ωB97M-V/SMD//B3LYP-D4 predicts that the Si(OH)<sub>2</sub>-Si + HF<sub>2</sub>⁻ reaction in water (Si–Si cleavage, (100)-like edge of the H-capped Si10 cage) (3 further explicit waters, etchant at 1 mol/L, an alternative to the lowest path found, associative path) (remark: this method missed its lab check) has a Gibbs free energy of activation ΔG‡ at 25 °C for the greatest climb from the reactants or any previously reached minimum of 57.4 kJ/mol. r2SCAN with half a core hole predicts that an O atom (neighbours Ga at 1.91 Å (which has 4 O), Ga at 2.06 Å (5 O), In at 2.24 Å (6 O), In at 2.30 Å (5 O); 2.44 Å from the defect) at an O vacancy (charge 0; the missing O was bonded to 2 In and 1 Ga; nearest metals In at 1.9 Å, In at 2.1 Å, Ga at 2.1 Å, In at 3.4 Å and In at 3.5 Å) in non-crystalline In-Ga oxide of metal composition In:Ga = 3:1 (remark: such values missed their lab check; a learned potential made the glass; it may ionize in a larger cell) has an O K-edge NEXAFS onset shift referenced to the same atom without the defect of -0.64 eV and a defect-induced shift of the same atom's O K-edge absorption centroid of -0.32 eV. LAK on r2SCAN geometries predicts that Ge-site-doped SiGe (F-43m) with 7.3×10²⁰ Mn atoms per cm³ (3.12% of that sublattice) (ordered alloy, periodic array of neutral dopants, at the undoped r2SCAN lattice, no spin-orbit coupling) (remark: not checked against measurements; its carriers are neither clearly free nor bound; the valence band edge is ill-defined) has a calculated mean position of the lowest impurity band in the majority spin channel within the gap above E<sub>VBM</sub> of 0.06 eV, a calculated bottom of the lowest majority-spin impurity band in the gap, above the valence band edge of -0.15 eV, a calculated top of the lowest impurity band in the majority-spin channel in the band gap, measured from the valence band maximum of 0.65 eV, an occupancy of the lowest majority-spin impurity band in the band gap of 90 %, a localisation on the Mn atom of the lowest majority-spin in-gap impurity band of 31 % and a share on Mn's neighbours of the lowest majority-spin impurity band in the gap of 25 %. DFT-r2SCAN predicts that a defect pair of N on the O site and Si on the Hf site (NO–SiHf) in ferroelectric orthorhombic HfO<sub>2</sub> (charge +3, at a 3-fold site of O, C1 symmetry, atom: the defect's Si, with 4 O and 1 N as neighbours) has an Einstein wavenumber ν̃_E in the stiffest direction with the remaining atoms held fixed of 632 cm-1, an Einstein wavenumber along the intermediate principal axis (all other atoms fixed) of 548 cm-1 and an Einstein wavenumber along the softest principal axis (all other atoms fixed) of 471 cm-1. DD-PBE0 on HSE06 geometries gives a defect pair of B on the Ga site and Sc on the Ga site (BGa–ScGa) in α-GaN (charge +1, spin 1/2, about Cs symmetry, nucleus: Ga with 4 N at 1.94 to 1.95 Å, 3.49 Å from the atom with the most spin) (remark: the isotropic part lacks core polarization) a ⁶⁹Ga isotropic hyperfine coupling of -9.60 MHz and a ⁶⁹Ga anisotropic hyperfine parameter b (A∥ = a + 2b) of 0.47 MHz. HSE06 on r2SCAN geometries gives an O atom (bonded to 1 In and 3 Zn; 3.84 Å from the defect) at an O vacancy holding one H (charge +1; as H on metal; the missing O was bonded to 1 In and 3 Zn; nearest metals In at 1.8 Å, Zn at 2.1 Å, Zn at 2.3 Å, Zn at 3.1 Å and Zn at 3.3 Å) in non-crystalline In-Zn oxide of metal composition In:Zn = 1:1 (remark: such values missed their lab check; a learned potential made the glass; includes a lasting rearrangement of the glass) an electric quadrupole coupling constant C_Q of the O-17 nucleus of 3.03 MHz. DFT-r2SCAN gives a defect pair of Cl on the S site and an interstitial H atom (Cl<sub>S</sub>–H<sub>i</sub>) in zinc-blende ZnS (charge 0, C2v symmetry, local vibrational mode: the highest of 4, an asymmetric Zn-H-Zn stretch) a kinetic energy distribution (KED) fraction for the H atom in the defect of 0.99 and an angular deviation from ⟨110⟩ of the motion of the hydrogen atom in the defect of 0 °. transition-state theory with Eckart tunneling on r2SCAN-D4//ωB97X-D3(BJ) gives the gas-phase ligand exchange PtH2(CH3)Cp + SiH4 → PtH3Cp + SiH3CH3 (remark: not checked against measurements; part of the path wasn't followed, so the barrier may be higher; a far lower saddle may exist) a log10 of the high-pressure-limit rate constant (cm³ molecule⁻¹ s⁻¹) at 100 °C of -36.4, a log10 of the high-pressure-limit rate constant (cm³ molecule⁻¹ s⁻¹) at 200 °C of -31.6, a log10 of the high-pressure-limit rate constant (cm³ molecule⁻¹ s⁻¹) at 300 °C of -28.4 and a log10 of the high-pressure-limit rate constant (cm³ molecule⁻¹ s⁻¹) at 400 °C of -26.2. ωB97M-V//r2SCAN+rVV10 gives the reaction Al(DME)* + 3 F* → AlF3(DME)(g) (DME = 1,2-dimethoxyethane) at the added Al atom (originally bonded to 5 F) on α-AlF3(01-12) with one added AlF3 unit (1.92 nm² cell) (remark: not checked against measurements; a state may be metastable) an energy to desorb the etch product of 3.75 eV. HSE06 on r2SCAN geometries gives an O atom (bonded to 3 In and 1 Zn; 3.34 Å from the defect) at interstitial H (charge +1; as a hydroxyl; nearest metals Zn at 2.5 Å, In at 2.7 Å, Zn at 2.7 Å, In at 2.8 Å and In at 3.5 Å) in amorphous multicomponent oxide with In, Ga and Zn cations in a mole ratio of 2:1:2 (remark: such values missed their lab check; a learned potential made the glass; includes a lasting rearrangement of the glass) an electric quadrupole coupling constant C_Q of the O-17 nucleus of -2.50 MHz. r2SCAN on HSE06 geometries predicts that a defect pair of B on the Si site and Mg on the Si site (BSi–MgSi) in 4H-SiC (4H polytype, charge 0, spin 3/2, on the quasi-cubic site of Si and the quasi-cubic site of Si, about C1 symmetry, nucleus: C with 1 B at 1.67 Å, 2 Si at 1.88 to 1.89 Å and 1 Mg at 2.12 Å, with the most spin) (remark: the ground state is unsure; in a test radical the isotropic part was over 25% off the all-electron value) has a carbon-13 contact hyperfine coupling of 33.7 MHz and a dipolar part of the ¹³C hyperfine interaction, (A∥ − A<sub>iso</sub>)/2 of 17.0 MHz. DFT-r2SCAN predicts that an O atom (bonded to 4 In; 2.95 Å from the defect) at an O vacancy (charge 0; the missing O was bonded to 3 In; nearest metals In at 1.7 Å, In at 2.1 Å, In at 2.5 Å, In at 3.1 Å and In at 3.1 Å) in amorphous multicomponent oxide with In, Ga and Zn cations in a mole ratio of 4:1:1 (remark: such values missed their lab check; a learned potential made the glass; it may ionize in a larger cell; the sign means little, as η is near 1) has an electric quadrupole coupling constant C_Q of the O-17 nucleus of -2.04 MHz and a quadrupole asymmetry parameter η of 0.99. DFT-PBEsol predicts that the band of the Si-O stretch of O bonded to Hf and Si (mixed with the Hf-O stretch of O bonded to Hf and Si; one mode per cell) at the reacting site after the step O-Hf(OMe)3* + H2O → O-Hf(OH)(OMe)2* + MeOH (earlier: Hf(OMe)4 monomer binds at O-H and loses OMe as MeOH) on α-cristobalite SiO<sub>2</sub>(101) surface with 4.9 single silanol groups per nm² (1.6 nm² cell) (remark: not checked against measurements; the product may have lower forms; rough, from few k-points) has a sum of the two in-plane components of the infrared intensity per cell of 200 km/mol. LAK on r2SCAN geometries predicts that an O atom (of a hydroxyl; neighbours Zn at 2.03 Å (which has 3 O), In at 2.23 Å (6 O); H at 0.985 Å; 0.98 Å from the defect) at interstitial H (charge +1; as a hydroxyl; nearest metals Zn at 2.4 Å, In at 2.6 Å, Zn at 2.8 Å, Ga at 3.2 Å and Ga at 3.4 Å) in amorphous multicomponent oxide with In, Ga and Zn cations in a mole ratio of 3:2:1 (remark: such values missed their lab check; a learned potential made the glass; the sign means little, as η is near 1) has an electric quadrupole coupling constant C_Q of the O-17 nucleus of 5.21 MHz and a quadrupole asymmetry parameter η of 0.92. r2SCAN+rVV10 predicts that Hf<sub>0.5</sub>Zr<sub>0.5</sub>O<sub>2</sub>:Si (polar orthorhombic, Pca2_1) with Si on 3.12% of cation sites and 3.12% of O sites vacant, the vacancies uncompensated (stress-free, one quasi-random Zr16Hf15SiO62 cell, uniform polarization reversal through the tetragonal structure) has a volume per cation site (TS) of 33.64 Å³ and a calculated bandgap (at the transition state) of 1.98 eV. RPBE//r2SCAN+rVV10 predicts that Ge(111), with one H on each top Ge atom, after adsorbing 1.6 HCl per nm² (1.25 nm² cell) (remark: a rebuilt layer, which a real surface needn't reach; r2SCAN+rVV10 missed its lab check on level shifts) has a vacuum-level shift ΔE<sub>vac</sub> from the unmodified surface, with the slab-interior potential as reference of 0.71 eV. HISS predicts that interstitial B (B<sub>i</sub>) in c-BN (net spin 0 μB at charge +1 and 1 μB at charge 0, in a metastable form at charge +1) (remark: such values missed their lab check) has a Franck–Condon shift d<sub>FC</sub> in charge state +1, from the geometry of charge state 0 of 1.33 eV and a Franck–Condon shift d<sub>FC</sub> in charge state 0, from the geometry of charge state +1 of 2.56 eV. DFT-HSE06 gives a defect pair of S on the P site and S on the P site (SP–SP) in 3C-GaP (charge +1, spin 1/2, about C2v symmetry, nucleus: S with 4 Ga at 2.38 to 2.53 Å, part of the defect, 2.53 Å from the atom with the most spin, mean of 2 alike) (remark: this charge is never the stable one; the isotropic part lacks core polarization) an isotropic ³³S hyperfine constant of 120 MHz and a b(³³S) [A∥ = a + 2b] of 6.26 MHz. DFT-HSE06 gives a Si vacancy defect near the (111) Si/SiO<sub>2</sub> interface (7.8 Å into the Si from interface 2, at a site bonded to 4 Si) (remark: one site in one model) a spin-only total magnetic moment of the supercell, charge state +1 of 1 Bohr magnetons, a shortest Si–Si internuclear distance across the vacancy with defect charge q = +1 of 3.17 Å and a largest atomic Hirshfeld spin population, on Si, charge state +1 of 0.42 Bohr magnetons. PBEsol with a finer k-mesh on r2SCAN+rVV10 geometries gives a polar Pca2_1 Hf<sub>0.5</sub>Zr<sub>0.5</sub>O<sub>2</sub>(001) slab between the V faces of two VN(111) electrodes shorted together (8 cation planes thick, ordered alloy, rock-salt VN strained to fit the film, abrupt single-domain model, polarization counted from cubic fluorite) (remark: the same calculation in r2SCAN+rVV10 missed its lab check; includes any change in the interface's bonding) an n-type SBH difference between polarization states (away from minus toward the electrode) of -0.47 eV. r2SCAN+rVV10 gives the etch step (*N)2SiF2 + HF(g) → (*N)SiF3 + *NH (HF breaking the Si-N back bond, with a neighbouring group of the surface as the proton's relay; once the site has reacted with 1 HF) on NH<sub>2</sub>/NH-terminated β-Si<sub>3</sub>N<sub>4</sub>(10-10) (4.5 NH<sub>2</sub>/nm², 4.5 NH/nm²) (1.32 nm² cell) (remark: not checked against measurements) an energy change on adsorption of the intact reactant (negative if bound) of -0.93 eV and a ΔE<sub>rxn</sub> from isolated reactants to product of -1.12 eV. DFT-r2SCAN gives a-In-Ti-O (In:Ti = 5:1) containing an H_i defect (charge +1, as a hydroxyl whose O is bonded to Ti at 1.99 Å, In at 2.18 Å, In at 2.31 Å, with the next O 1.62 Å from H) (remark: a learned potential made the glass; this method's wavenumbers just missed their lab check) a calculated harmonic O-H stretch frequency of 3061 cm-1, a R_O-H of 0.995 Å and a Bader charge of H of 0.63 e. harmonic transition-state theory on rev-vdW-DF2 predicts that the reaction Co(CO)<sub>4</sub>* → Co(CO)<sub>3</sub>* + CO* on Al/Co-terminated CoAl(110) precovered with 4.4 CO per nm² (0.91 nm² cell) (remark: this method missed its lab check on clean surfaces' barriers; an adsorbed state may be short-lived; it may split as it lands; no saddle, as the path falls straight to the products; may be too fast, as any rise to the separated fragments isn't counted) has a log10(k<sub>f</sub>/s⁻¹) at 200 °C of 10.9, a log10(k<sub>f</sub>/s⁻¹) at 300 °C of 11.3 and a log10(k<sub>f</sub>/s⁻¹) at 400 °C of 11.5. r2SCAN ΔSCF gives a Ga atom (with a share of the trapped electrons; neighbours O at 1.87, 1.97 and 2.01 Å; nearest metal Zn at 2.47 Å; 4.79 Å from the defect) at interstitial H (charge -1; as a hydroxyl; nearest metals Ga at 2.3 Å, Zn at 2.6 Å, In at 2.7 Å, Ga at 2.8 Å and In at 2.8 Å) in amorphous multicomponent oxide with In, Ga and Zn cations in a mole ratio of 3:1:2 (remark: not checked against measurements; a learned potential made the glass; it may ionize in a larger cell; metals trap two of the electrons, and in HSE06 such forms are almost never as stable as charge +1; without the cell's charged background, about 0.2 eV higher per unit of positive charge) a core-electron binding energy shift ΔCEBE of Ga 2p from the Ga mean in the defect-free film of -1.02 eV. DFT-r2SCAN gives an In atom (with a share of the trapped electrons; neighbours O at 2.13, 2.20 and 2.30 Å; nearest metal In at 2.93 Å; 3.19 Å from the defect) at interstitial H (charge -1; as a hydroxyl; nearest metals Ga at 2.6 Å, Ga at 2.7 Å, In at 2.7 Å, In at 2.8 Å and In at 3.2 Å) in amorphous multicomponent oxide with In, Ga and Zn cations in a mole ratio of 3:1:1 (remark: such values missed their lab check, which had only other elements; a learned potential made the glass; metals trap two of the electrons, and in HSE06 such forms are almost never as stable as charge +1) a C_Q (e²qQ/h) of ¹¹⁵In of -418 MHz and a quadrupole asymmetry parameter η of 0.27. RPBE//rev-vdW-DF2 gives the reaction Al(CH3)3* → Al(CH3)2* + CH3* on Al-terminated θ-CuAl2(001) precovered with 2.2 Me-amd per nm² (1.83 nm² cell, Me-amd: N,N'-dimethylacetamidinate) (remark: the layer has a lower arrangement that the search missed; the reactant is unbound in this method, so this means little) a transition-state energy relative to the adsorbed reactant of 0.43 eV. HSE06 on r2SCAN geometries predicts that an O atom (bonded to 1 In and 3 Zn; 2.82 Å from the defect) at two interstitial H from a split H2 (charge 0; as one H on metal and a hydroxyl; the metals nearest to either H are Zn at 1.7 Å, Zn at 1.7 Å, Zn at 2.3 Å, Zn at 2.4 Å and Zn at 2.6 Å) in non-crystalline In-Zn oxide of metal composition In:Zn = 1:5 (remark: such values missed their lab check; a learned potential made the glass) has an electric quadrupole coupling constant C_Q of the O-17 nucleus of 1.55 MHz. rev-vdW-DF2 gives oxygen adatom on Si-terminated WSi<sub>2</sub>(112) (tetragonal) bearing 14.5 preadsorbed oxygen atoms per square nanometre (1.24 nm² cell) (remark: the surface itself rearranges; the layer rearranges into a higher form than its reference, and a lower one may exist; the layer has a lower arrangement that the search missed; may include a further rebuilding of the surface) a shortest O–Si bond length between adsorbate and surface of 1.62 Å. DFT-r2SCAN predicts that one S atom captured by the Si monovacancy in Ni<sub>3</sub>Si [Pm-3m, no. 221] (S next to 12 Ni, including the vacancy's formation, S taken from H2S with release of H2, removed Si referred to the pure element) (remark: not checked against measurements) has a solution energy without ZPE correction of 2.68 eV and a dissolution energy including zero-point vibrational energy of 2.56 eV. optB88-vdW//rev-vdW-DF2 gives Zn(C2H5)2 adsorbed on Ir(111) precovered with 3.1 acac per nm² (1.61 nm² cell, acac: acetylacetonate) (remark: the same calculation in rev-vdW-DF2 missed its lab check on clean surfaces; it may split as it lands; the layer has a lower arrangement that the search missed; the search may have missed a lower arrangement of the layer) an adsorption energy (negative values indicate binding) of -0.64 eV. DFT-r2SCAN gives a defect pair of F on the O site and a Ga vacancy defect (FO–VGa) in monoclinic Ga<sub>2</sub>O<sub>3</sub> (on the Ga site with 4 O neighbours at a mean 1.84 Å and the O site with 3 Ga neighbours at a mean 1.91 Å, net spin 1 μB at charge -1 and 0 μB at charge -2, in a metastable form at charge -2) (remark: the host also self-traps holes; from an extrapolated curve; such barriers missed their lab check, and real ones can be far lower) a ΔE<sub>b</sub> for hole capture, q = -2 (classical, from potential energy curves along the configuration coordinate) of 0.12 eV. PBEsol on r2SCAN+rVV10 geometries gives a perovskite (SrHfO<sub>3</sub>)_8 cell with 1 H inserted interstitially and In occupying 1 of the Hf positions (lowest arrangement found, stress-free, space group P1, pseudocubic axes a ≤ b ≤ c) (remark: not checked against measurements) an average Born effective charge of H along the a axis of 0.77 e, a ⟨Z*<sub>bb</sub>⟩ of H of 0.31 e and an avg. H Born effective charge (BEC, cc component) of 0.78 e.